DFT results

## Sn₂GePb₅ [P3m1, trigonal]
PET-OMat-S (machine-learned potential) results
B_0: 30 GPa

## ordered Hf₀.₅Zr₀.₅Al₂ [F4̄3m, cubic]
HSE results
B_0: 123 GPa

## ordered SrPtSi₂.₅Ge₀.₅ [Amm2, orthorhombic]
SevenNet-l3i5 (machine-learned potential) results
B_0: 91 GPa

## ordered In₀.₇₅Al₀.₂₅As₀.₂₅Sb₀.₇₅ [Cm, monoclinic]
GGA-PBEsol results
B_0: 48 GPa